| formula | symmetry | case | method | remark | result |
|---|---|---|---|---|---|
| clean (100) face of TiN versus amorphous Si₃N₄ carrying 4.3 NH₂ and 4.3 NH groups per square nanometer | - | initial uptake of tricarbonyl(trimethylenemethane)ruthenium after the inhibitor N,N-dimethylaniline (100 Pa; a layer with a one-molecule gap in each cell wherever it stays), precursor at 10 Pa | transition-state theory on r²SCAN+rVV10 (no better than guessing on published processes) | this method missed its lab check on sticking probabilities; first steps on ideal surfaces, not a film's selectivity; one patch of a glass that a learned potential made; the limits are for a further step that takes 1 s or no time; the slab has a lower form; this approach missed its lab check on selectivity | lower limit of log10 of the uptake rate on TiN(100) over that on Si₃N₄ at 150 °C 9.4; lower limit of log10 of the uptake rate on TiN(100) over that on Si₃N₄ at 250 °C 5.3; lower limit of log10 of the uptake rate on TiN(100) over that on Si₃N₄ at 350 °C -1.1; upper-bound log10 uptake-rate ratio TiN(100)/Si₃N₄ at 150 °C 13.4; upper-bound log10 uptake-rate ratio TiN(100)/Si₃N₄ at 250 °C 13.8; upper-bound log10 uptake-rate ratio TiN(100)/Si₃N₄ at 350 °C 11.4 |
| wurtzite GaN doped with 8.33% La on the cation sites | - | (0001) film at 0% biaxial strain, one quasi-random Ga44La4N48 cell, single domain | r²SCAN+rVV10 | this method missed its lab check | d33,f along the film normal 2.73 pm/V |
| Se on W's site in free-standing monolayer WSe2 (2H) under 4% biaxial tension | - | - | r²SCAN+rVV10 + spin-orbit coupling | such values missed their lab check | (0/+) defect level above the top of the valence band -0.21 eV; (0/+) defect level below the bottom of the conduction band 1.17 eV; ε(+1/0) − E_vac -5.47 eV; (-/0) defect level above the top of the valence band 1.00 eV; (-/0) defect level below the bottom of the conduction band -0.04 eV; ε(0/-1) − E_vac -4.26 eV |
| hexagonal layered GaN with the atomic layers fixed flat | - | clamped to the wurtzite phase's (0001) plane at -3% biaxial strain | r²SCAN+rVV10 | - | volume per cation 24.13 Å3; unit-cell c/a ratio 1.904; mean of the two in-plane normal stresses (positive in tension) -15.0 GPa |
| wurtzite BeO | P63mc | interstitial Ru | HSE06 hybrid DFT | - | closest ruthenium–beryllium distance, charge state -2 1.88 Å; closest ruthenium–beryllium distance, charge state -4 1.90 Å |
| gas-phase oxidative addition Ru(C2H5)Cp(CO) + NH3 → RuH(C2H5)(NH2)Cp(CO) | - | - | ωB97X-D3(BJ) | - | interatomic distance of the former N–H bond in the product 2.21 Å; Mayer bond index for the cleaved N-H bond in the product 0.05; interatomic distance R(Ru-N) of the newly created bond in the product 2.06 Å; MBO of the newly formed Ru–N bond in the product 0.90; interatomic distance R(Ru-H) of the newly created bond in the product 1.57 Å; MBO of the newly formed Ru–H bond in the product 0.76 |
| elimination of a neutral Cl atom from gaseous MoO₂Cl₂(AsH₃)⁻ (a loosely bound anionic complex) to form MoO₂Cl(AsH₃)⁻ | - | - | ωB97M-V//ωB97X-D3(BJ) | not checked against measurements; a ground state's spin is unsure | ΔE of dissociation at 0 K 4.29 eV |
| an isolated pair of neutral Be and Ne atoms | - | lowest electronic state found, relative to the separate atoms | scalar-relativistic r²SCAN | not checked against measurements | interaction potential at an internuclear distance of 0.6 Å 81.88 eV; interaction potential at an internuclear distance of 0.7 Å 46.21 eV; interaction potential at an internuclear distance of 0.8 Å 26.35 eV; interaction potential at an internuclear distance of 0.9 Å 15.31 eV; interaction potential at an internuclear distance of 1 Å 9.161 eV; interaction potential at an internuclear distance of 1.1 Å 5.716 eV |